First-principles data

According to PET-OMat-S (machine-learned potential), tetragonal Al₃NiPtRu in P4mm (remark: without LO-TO splitting) has a highest zone-center phonon of 398 cm⁻¹. At the GGA-PBEsol level, hexagonal CoGa₃Zr₂ in P6₃/mmc (remark: without LO-TO splitting) shows a highest zone-center phonon of 304 cm⁻¹. At the MEAM (force field) level, triclinic Ni₁₃V₂ in P1̄ (remark: without LO-TO splitting) shows a highest zone-center phonon of 403 cm⁻¹. According to GGA-PBEsol, In3Ga2P5 in Imm2 (remark: without LO-TO splitting) has a highest zone-center phonon of 362 cm⁻¹. At the PET-OMat-S (machine-learned potential) level, hexagonal Cu₆La₂P₃ in P6̄2m (remark: without LO-TO splitting) shows a highest zone-center phonon of 299 cm⁻¹. At the r²SCAN level, monoclinic BrNaO₂S in P2₁/m (remark: doubtful: it relaxed to a cell whose proportions differ from the given one's by over 8%; without LO-TO splitting) shows a highest zone-center phonon of 1217 cm⁻¹. According to PET-OMat-S (machine-learned potential), Pd2Ni in Immm (remark: without LO-TO splitting) has a highest zone-center phonon of 206 cm⁻¹. According to PET-OMat-S (machine-learned potential), tetragonal Al₂Se₄Te in I4/m (remark: without LO-TO splitting) has a highest zone-center phonon of 401 cm⁻¹.